Computed values

crystal; space group; system; method; result
TiPdZnAl; F-43m; -; HSE06 hybrid DFT; "elastic constant C44 82.46 GPa; Poisson's ratio (Hill average) 0.367"
Li2MgZnH6; R3; at 3 GPa; N12; volume 8 Å³ per atom